{"formula": "monoclinic zirconium dioxide", "sg": "P21/c", "case": "carbon replacing oxygen neighboring carbon replacing oxygen, charge +1, at a 3-fold site of O, C1 symmetry, local vibrational mode: the only one, mainly a stretch of C-C", "xc": "PBEsol at r2SCAN's lattice", "remark": "its lab check passed, but had no case like this", "wave number within the harmonic approximation [cm-1]": 1621}
{"formula": "PF3 adsorbed on Si-terminated MnP-type RhSi(011) (axes b < a < c) precovered with 12.6 Si per nm²", "case": "in-plane cell area 1.58 nm²", "xc": "RPBE//rev-vdW-DF2", "remark": "the same calculation in rev-vdW-DF2 missed its lab check on clean surfaces; the search may have missed a lower arrangement of the layer", "adsorption energy (negative values indicate binding) [eV]": 0.16, "coverage-induced change in adsorption energy from the clean surface (positive if weaker) [eV]": 0.75}
{"formula": "ligand redistribution WH(O)Cl3(g) + AlH3(g) → WH2(O)Cl2(g) + AlH2Cl(g)", "xc": "transition-state theory with Eckart tunneling on ωB97M-V//ωB97X-D3(BJ) (ωB97X-V for some structures)", "remark": "not checked against measurements; overstated, as the saddle lies below the reactants", "log10 of the per-collision reaction probability at 100 °C in the high-pressure limit": -2.2, "log10 of the per-collision reaction probability at 200 °C in the high-pressure limit": -2.5, "log10 of the per-collision reaction probability at 300 °C in the high-pressure limit": -2.7, "log10 of the per-collision reaction probability at 400 °C in the high-pressure limit": -2.8}
{"formula": "gaseous SnC2H6S in the saturated vapor over solid Sn3(Me)6S3", "case": "molecular P43212 phase with a 4-formula-unit primitive cell", "xc": "r2SCAN+rVV10//rev-vdW-DF2", "remark": "the same calculation in rev-vdW-DF2 missed its lab check on differences between like compounds; melting and decomposition are ignored", "molar fraction at a saturation vapour pressure of 1 Torr": 6.8e-16}
{"formula": "β-Si3N4(0001) with 6.0 NH2 and 6.0 NH per nm²", "case": "band of the bend of NH bonded to two Si (the lower in wavenumber of 2 such; 3 modes per cell) at the reacting site before the step N-H* + HfBr4 → N-HfBr3* + HBr, 1.5 nm² cell", "xc": "GGA-PBEsol", "remark": "not checked against measurements; rough, from few k-points", "in-plane IR intensity per cell (x + y) [km/mol]": 230}
{"formula": "WN (tungsten mononitride)", "sg": "Pm-3m", "case": "iridium replacing nitrogen, chemical-potential range limited by precipitation of the pure elements or by vacancies forming spontaneously, without other compounds as competing phases", "xc": "optB86b-vdW on r2SCAN geometries", "remark": "not checked against measurements", "heat of solution of bulk iridium at the W-rich limit [eV]": 3.20, "heat of solution of bulk iridium at the N-rich limit [eV]": 4.28}
{"formula": "C_3≡Si• defect near the interface of SiO2 on the polar faces of 4H-SiC", "case": "0.8 Å into the 4H-SiC from interface 1, the Si face, (0001), of 4H-SiC against SiO2, total charge +1, reaction: Si-H → H in one of that atom's back bonds", "xc": "r²SCAN", "remark": "one path at one site in one model; an end point may not be fully relaxed; the same calculation in HSE06 missed its lab check", "reverse activation energy [eV]": 0.08}
{"formula": "monoclinic hafnia", "sg": "P21/c", "case": "tin replacing hafnium neighboring carbon replacing oxygen, O site type: 3 × Hf at mean 2.08 Å, spin polarization 0 μB at q = +2 and 1 μB at q = +1, metastable minimum used for q = +2", "xc": "HISS", "remark": "one charge is never the lowest (negative U); this method missed its lab check", "(+2/+1) level relative to the valence band maximum [eV]": 2.80, "(+2/+1) level's depth below the conduction band minimum [eV]": 3.78}
{"formula": "gaseous GaBr3(thf)", "case": "name: tribromo(tetrahydrofuran)gallium", "xc": "binary-encounter-Bethe (BEB) theory on G0W0 levels//ωB97X-D3(BJ)", "remark": "not checked against measurements", "electron kinetic energy at the ionisation cross-section peak (E_peak) [eV]": 70}
{"formula": "CuAu-I ordered InGaAs2", "sg": "P-4m2", "case": "indium vacancy neighboring tin replacing indium, ordered alloy, lowest-energy configuration for each charge state", "xc": "DD-r2SCAN", "remark": "not checked against measurements", "relaxation volume ΔV_rel of the -1 charge state, Fermi energy at the valence band edge [Å^3]": -26.1, "Ω_rel for q = -1 with E_F at the conduction-band minimum [Å^3]": -42.1, "linear strain dependence of the formation energy under in-plane biaxial tension on (001), defect charge -1, Fermi level pinned at the valence band edge [meV/%]": 203, "minimum strain derivative of the defect formation energy over orientations, uniaxial tension along [100] of the tetragonal cell, charge state -1, Fermi level at the VBM [meV/%]": 57, "upper limit over orientations of the formation energy vs. tensile strain slope, [100] uniaxial stress in the tetragonal setting, charge -1, Fermi energy at the valence band edge [meV/%]": 142}
{"formula": "EtSH adsorbed on bare TiC(100)", "case": "coverage 0.82 per nm², reacted: split into C2H5S (on C and Ti) and H (on C), 1 S-H bond opened", "xc": "vdW-DF2", "remark": "the same calculation in r2SCAN+rVV10 missed its lab check; other products may be lower", "adsorption energy with surface reaction, referenced to the gas-phase molecule (exothermic negative) [eV]": -0.89}
{"formula": "a Si dangling bond (backed by three O) near the interface of SiO2 on Si(110)", "case": "4.3 Å into the amorphous SiO2 from interface 2, total charge 0, reaction: Si-H + H′2 → Si-H′ + HH′", "xc": "r2SCAN + harmonic transition-state theory", "remark": "one path at one site in one model; only H's modes are counted; no tunnelling; the same calculation in HSE06 missed its lab check", "KIE (k_H/k_D) of the forward reaction at 125 °C": 1.8, "KIE (k_H/k_D) of the forward reaction at 400 °C": 1.9, "reverse H/D kinetic isotope effect at 125 °C": 1.7, "reverse H/D kinetic isotope effect at 400 °C": 1.9}
{"formula": "amorphous mixed oxide of indium, gallium and zinc in the atomic proportions 2:1:3", "case": "Ga atom (neighbours O at 1.81, 1.85, 1.87 and 1.88 Å; nearest metal Zn at 2.88 Å), no defects, quench #4", "xc": "r2SCAN ΔSCF", "remark": "not checked against measurements; a learned potential made the glass", "Ga 2p chemical shift in binding energy, referenced to the average of all Ga sites in the defect-free film [eV]": -0.22}
{"formula": "a-LaAlO3", "case": "one N2 molecule, diffusion bottleneck in a single cell, its center 1.47 Å from the closest atom of the guest-free glass, closest contact d(N–O) = 2.46 Å", "xc": "r2SCAN+rVV10", "remark": "a learned potential made the glass; bonds of the glass change; the gas only turns or shifts at the saddle; one of the path's saddles is unconfirmed, so the barrier may be too low; a lower path may be missing", "hop length d over the migration barrier [Å]": 0.6, "maximum net host-atom displacement Δr_max for the jump [Å]": 2.5, "migration energy E_m for that individual jump from its shallower side, computed with coarser settings [eV]": 0.45, "E_m of that single hop from its lower-energy site (coarser settings) [eV]": 1.01}
{"formula": "Ru(cyclo[CH2CHCHCHCHCH])(C6H6) adsorbed on Al/Ru-terminated RuAl(110)", "xc": "rev-vdW-DF2", "remark": "an adsorbate's ring lies on the surface, and has nearly left its metal", "shortest Ru–Al bond length between adsorbate and surface [Å]": 2.50, "minimum Ru-Ru bond length between adsorbate and surface [Å]": 2.63, "shortest C–Ru bond length between adsorbate and surface [Å]": 2.16, "shortest C–Al bond length between adsorbate and surface [Å]": 2.13, "largest Ru-C bond length inside the adsorbate [Å]": 2.38, "internal Ru-H bond length of the adsorbate [Å]": 1.94}
{"formula": "H diffusion along the coincidence interface of Rh(111) with TiN(001)", "case": "16:11 supercell match, relative rotation 4.3°, with the strain (2.4% and -0.8%) applied to TiN", "xc": "RPBE", "remark": "the same calculation in r2SCAN missed its lab check; an idealized interface", "Q ∥ [-101] (incl. any defect formation) [eV]": 0.25, "Q ∥ [1-21] (incl. any defect formation) [eV]": 0.25, "minimum activation energy over directions, referenced to bulk diffusion [eV]": -0.12, "lowest grain-boundary diffusion activation energy relative to bulk, including the segregation energy [eV]": -0.36}
{"formula": "the reaction C2* → 2 C* on Al/Co-terminated CoAl(110) precovered with 14.3 Al per nm²", "case": "0.91 nm² cell", "xc": "optB88-vdW//rev-vdW-DF2", "remark": "the same calculation in rev-vdW-DF2 missed its lab check on clean surfaces' barriers; the barrier may be too high, as the path starts above the reactants' lowest state; the surface itself rearranges", "difference in gas-referenced transition-state energy between the covered and clean surfaces (covered − clean) [eV]": -0.13}
{"formula": "amorphous mixed oxide of indium, gallium and zinc in the atomic proportions 5:1:3", "case": "O atom (bonded to 2 In and 1 Ga; 2.82 Å from the defect) at interstitial H (charge -1; as H on metal; nearest metals In at 1.8 Å, In at 1.9 Å, Zn at 2.8 Å, Ga at 2.9 Å and Zn at 3.2 Å)", "xc": "r²SCAN", "remark": "not checked against measurements; a learned potential made the glass; usually not the lowest form at this charge; without the cell's charged background, about 0.2 eV higher per unit of positive charge; with the core hole its sign may differ", "O 1s binding energy shift in the initial-state approximation, relative to the O mean in the pristine film [eV]": 0.15, "defect-induced initial-state shift in the O 1s binding energy of the same atom [eV]": 0.13}
{"formula": "non-crystalline Ga-Zn oxide of metal composition Ga:Zn = 1:2", "case": "O atom (bonded to 1 Ga and 3 Zn; 3.78 Å from the defect) at an O vacancy holding two H (charge +2; as one H on metal and a hydroxyl; the missing O was bonded to 1 Ga and 3 Zn; nearest metals Ga at 1.7 Å, Zn at 2.1 Å, Zn at 2.3 Å, Zn at 2.9 Å and Ga at 3.4 Å)", "xc": "r²SCAN", "remark": "not checked against measurements; a learned potential made the glass; without the cell's charged background, about 0.2 eV higher per unit of positive charge; with the core hole its sign may differ", "O 1s binding energy shift in the initial-state approximation, relative to the O mean in the pristine film [eV]": 0.62, "defect-induced initial-state shift in the O 1s binding energy of the same atom [eV]": 0.37}
{"formula": "gas-phase dissociative ionization e⁻ + BMe3(NHMe2) → BMe3⁺ + HNMe2 + 2 e⁻", "xc": "ωB97M-V//ωB97X-D3(BJ)", "remark": "not checked against measurements", "thermochemical threshold E_th(0 K) [eV]": 10.52}
{"formula": "the reaction ScCp2Cl* + SiH3* → ScCp2* + SiH3Cl* on Sc/Si-terminated ScSi(010) (axes c < a < b)", "xc": "rev-vdW-DF2", "remark": "this method puts whole depositions too far uphill", "Δ_rE for separately adsorbed species [eV]": 1.43}
{"formula": "4H-SiC", "sg": "P63mc", "case": "Cl on C's site next to Mg on Si's site, 4H polytype, charge +1, on the C site with 4 Si at 1.89 Å and the Si site with 4 C at 1.89 to 1.90 Å, atom: C with 3 Si at 1.81 to 1.83 Å and 1 Mg at 2.01 Å, 2.0 Å from the defect", "xc": "HSE06 ΔSCF on r2SCAN geometries", "remark": "such values missed their lab check", "C 1s core-level shift relative to the same site in the perfect crystal [eV]": -0.93, "C 1s BE shift referenced to the mean over C sites in the pristine host [eV]": -0.90}
{"formula": "wurtzite ZnO", "sg": "P63mc", "case": "Ce on Zn's site, charge +2, no free-carrier scattering, 1e20 defects/cm³", "xc": "PBEsol (partly with r2SCAN force constants) + T-matrix and Boltzmann transport", "remark": "the same calculation in r2SCAN missed its lab check on dopants that give free carriers; the longest shear waves are probably too slow", "average mass-only phonon-defect scattering rate at 0.5 THz [ns⁻¹]": 0.017, "average mass-only phonon-defect scattering rate at 1 THz [ns⁻¹]": 0.32}
{"formula": "PtSSe (Se-Pt-S from the bottom) on SnS2 bilayer sliding from AbC AbC to AbC BcA stacking", "case": "stacking order: bottom → top, anions: uppercase, in-plane lattices: strained to match", "xc": "r2SCAN+rVV10", "remark": "not checked against measurements", "lattice parameter [Å]": 3.630, "SnS2 layer biaxial strain [%]": -0.69, "biaxial lattice strain of the PtSSe layer (Se-Pt-S upward from the bottom) [%]": 0.65, "magnitude of the vacuum-level difference across a freestanding PtSSe layer on this lattice [V]": 0.736, "shift in the vacuum electrostatic potential step, Δ(V_above − V_below) [mV]": 82.0, "switchable out-of-plane polarization P_2D (half the absolute change in dipole per area) [pC/m]": 0.363}
{"formula": "clean CoSi2(111) surface with Si–Co–Si trilayer termination", "case": "surface Co atom (bonded to 7 Si, and to P of the adsorbate; 0.2 Å below the adsorbate-free surface's top heavy atom) beside intact adsorbed PCl3, adsorption density 0.91 nm⁻²", "xc": "PBEsol ΔSCF on r2SCAN+rVV10 geometries", "remark": "its lab check passed, but had no case like this; at best metastable, as a reacted form is lower", "Co 2p3/2 binding energy shift relative to the substrate peak [eV]": 0.17}
{"formula": "amorphous mixed oxide of indium, gallium and zinc in the atomic proportions 3:2:1", "case": "O atom (bonded to 3 In and 1 Zn at 1.95 to 2.22 Å), no defects, quench #8", "xc": "HSE06 on r2SCAN geometries", "remark": "such values missed their lab check; a learned potential made the glass", "¹⁷O QCC (C_Q) [MHz]": 2.17}
{"formula": "hydrogen-terminated (100) surface of Si0.5Ge0.5 in the 2×1 reconstruction, each dimer atom singly capped, following adsorption of 6.5 oxygen atoms per square nanometer", "case": "removal of one surface atom as Ge(g), surface area of 1.23 nm² per cell", "xc": "r2SCAN+rVV10", "remark": "not checked against measurements; a rebuilt layer, which a real surface needn't reach; an upper bound; one random arrangement of the alloy", "E_removal (easiest site found, any ligands from the surface) [eV]": 5.88}
{"formula": "interstitial O near the interface of amorphous ZrO2 on amorphous Al2O3", "case": "3.2 Å into the amorphous ZrO2 from interface 2, bonded to 2 O at charge +2, bonded to 3 Zr at charge -2", "xc": "HSE", "remark": "one site in one model; this method missed its lab check", "ε(+1/0) − E_VBM, a-ZrO2 [eV]": 1.24, "thermodynamic transition level (+1/0), energy below the conduction band minimum of amorphous ZrO2 [eV]": 3.83, "ε(+1/0) − E_VBM, a-Al2O3 [eV]": 0.85, "thermodynamic transition level (+1/0), energy below the conduction band minimum of amorphous Al2O3 [eV]": 4.58, "ε(0/-2) − E_VBM, a-ZrO2 [eV]": 1.80, "thermodynamic transition level (0/-2), energy below the conduction band minimum of amorphous ZrO2 [eV]": 3.27}
{"formula": "(1,3-cyclohexadiene)(methylcyclopentadienyl)iridium adsorbed on Ir(111), with a quarter layer of O in fcc hollows (2×2)", "case": "0.98 intact molecules per nm²", "xc": "r2SCAN+rVV10", "remark": "partly dissociated, with a bond stretched by over 18%; a bond of the surface opens", "minimum Ir_ads–Ir_surf bond length [Å]": 2.70, "shortest bond from adsorbate Ir to surface O [Å]": 2.12, "shortest bond from adsorbate C to surface O [Å]": 1.45, "largest Ir-C bond length change, adsorbed minus free molecule [Å]": 1.631, "largest Δd(C-C) on adsorption [Å]": 0.119}
{"formula": "amorphous In2O3", "case": "In atom (bonded to 6 O; 3.81 Å from the defect) at interstitial H (charge +1; as a hydroxyl; nearest metals In at 2.4 Å, In at 2.7 Å, In at 2.8 Å, In at 2.9 Å and In at 3.7 Å)", "xc": "LAK on r2SCAN geometries", "remark": "such values missed their lab check, which had only other elements; a learned potential made the glass", "¹¹⁵In quadrupole coupling C_Q (eQV_zz/h) [MHz]": 168}
{"formula": "alpha-aluminum oxide", "sg": "R-3c", "case": "tantalum replacing aluminum, charge -1, spin 3/2, about C3 symmetry, nucleus: Ta with 6 O at 2.11 to 2.16 Å, part of the defect and with the most spin", "xc": "r2SCAN on HSE06 geometries", "net spin within the atom's Voronoi cell [electrons]": 2.038}
{"formula": "RuTi", "sg": "Pm-3m", "case": "tin diffusing by the vacancy mechanism, substituting for Ru, as a complex with a vacant Ru site", "xc": "r²SCAN", "remark": "a structure wasn't relaxed in its final electronic state", "Bader charge of Sn in the lowest-energy configuration [e]": -0.97, "Sn magnetic moment in the lowest-energy configuration [Bohr magnetons]": 0, "defect-induced volume change upon relaxation, lowest-energy state [Å^3]": 4.6, "minimum Sn-Ti distance in the ground state [Å]": 2.74, "minimum Sn-Ru distance in the ground state [Å]": 3.04}